Calculated properties

At the HSE06 level, CaGe(BO3)2 [R-3, no. 148] shows a theoretical smallest direct gap of 6.94 eV.
At the HSE06 level, KAgCa2Cl6 [R3, no. 146] shows a theoretical smallest direct gap of 5.24 eV.